First-principles data

formula & system & functional & remark & result \\
\hline
single Al adatom at a B-type step on Al(111) with Ge in every other edge site & - & transition-state theory on RPBE with r2SCAN+rVV10's prefactor & the same calculation in r2SCAN+rVV10 missed its lab check on barriers; the adatom is metastable, as it's lower once it enters or rearranges the surface; the added element's arrangement is assumed; only a scale, as the barrier is under 3 kT & k$_{hop}$,down per path (T = 250 °C) 2.7e+11 s⁻¹; k$_{hop}$,down per path (T = 400 °C) 4.5e+11 s⁻¹ \\
amorphous In-Zn-O with In:Zn = 2:1 & Zn atom (neighbours O at 1.87, 1.95 and 2.16 Å; H at 1.60 Å; nearest metal Zn at 2.61 Å; 1.6 Å from the defect) at an O vacancy holding two H (charge 0; as two H on metals; the missing O was bonded to 1 In and 2 Zn; nearest metals Zn at 2.0 Å, In at 2.1 Å, Zn at 2.3 Å, In at 3.4 Å and In at 3.4 Å) & HSE06 on r2SCAN geometries & such values missed their lab check; a learned potential made the glass & nuclear quadrupole coupling constant C_Q of ⁶⁷Zn -33.0 MHz; η (EFG) 0.57 \\
w-AlN & complex formed by substitutional Sc on the Al site and substitutional Y on the Al site, charge -1, spin 1/2, about C1 symmetry, nucleus: Al with 4 N at 1.83 to 1.91 Å, 3.13 Å from the atom with the most spin & HSE & - & quadrupole coupling constant C$_Q$(²⁷Al) 3.76 MHz; quadrupole asymmetry parameter 0.66; spin-up minus spin-down electron count in the atom's Voronoi cell 0.006 electrons; l = 0 projected spin population in the atom's PAW sphere 0.002 electrons; N$_p$↑ − N$_p$↓ in the atom's PAW sphere 0.002 electrons; d-projected spin magnetization within the atom's PAW sphere 0.001 electrons \\
hydroxyl-terminated hexagonal La$_2$O$_3$(0001) with a surface OH density of 10.0 nm⁻² & band of the O-H stretch of weakly hydrogen-bonded OH bonded to three La (the lower in wavenumber of 2 such; one mode per cell), supercell cross-section 1.2 nm² & rev-vdW-DF2 & not checked against measurements; one of several forms of this termination & integrated IR absorption intensity per cell, polarised along the surface normal 6.0 km/mol \\
rupture of the Si–N bond of Si(NH$_2$)$_2$F-NHSiH$_3$ (a molecular model of silicon nitride) by the HF$_2$⁻ anion together with the NH$_4$⁺ cation in water & associative route in 1 M pre-associated etchant with 3 extra explicit solvent waters & LC-ωPBE-D3(BJ)/SMD//B3LYP-D4 & this method missed its lab check; in ωB97M-V/SMD it lies below a neighboring minimum, so is no barrier from that side & ΔG$_{TS1}$ relative to the sum of the isolated reactants (Si–F bond making, T = 25 °C) 21.9 kJ mol⁻¹ \\
bilayer ZnBr$_2$ in the CdI$_2$ structure, parallel, AbC BcA stacked & stacking notation starts at the bottom, capitals mark anions & r2SCAN+rVV10 & rough, as the fitted sliding curve is poor & interlayer shear mode (SM) frequency for rigid layers 13.1 cm^-1 \\
transition state of the gas-phase ligand exchange MoH2Cp2 + SiCl4 → MoHCp2Cl + SiHCl3 & on the singlet potential energy surface & ωB97X-D3(BJ) & - & magnitude of the imaginary vibrational frequency 243 cm^-1; net charge of the first reactant fragment from Hirshfeld population analysis 0.54 e \\
fluorinated monoclinic HfO2(001), with 7.6 bridging F per nm² & F atom (bonded to Si, and to Hf of the surface; one of 2 alike) of intact adsorbed SiF4, coverage 0.95 per nm² & HSE06 ΔSCF on r2SCAN+rVV10 geometries & not checked against measurements; one of several forms of this termination; the surface is metastable, as it has a lower form; at best metastable, as a reacted form is lower & F 1s BE shift (reference: F attached to Si in SiF$_4$ vapor) -3.12 eV \\